amorphous InGaZnO4 of low density (4.75 g/cm³), O atom (bonded to 2 In and 1 Ga at 1.82 to 2.24 Å), defect-free, quenched sample 3 by HSE06 on r2SCAN geometries (remark: such values missed their lab check; a learned potential made the glass; the sign means little, as η is near 1) => C_Q(¹⁷O) 5.00 MHz